Computed values

r2SCAN+rVV10 run on a single Sb adatom on bare InAs(110) (remark: this method missed its lab check on barriers) finished: hopping diffusion barrier along the second easiest direction = 1.067 eV